At the PBEsol level, the (0001) surface of Rh3Ga2Al2 in R-3m (13.5 Å film) shows a work function φ of 4.70 eV.
At the r2SCAN level, In3Ga4P7 in R3m, no. 160 shows a calculated largest energy gap near the Fermi level of 1.166 eV and a calculated electronic gap between occupied and empty levels of 1.166 eV.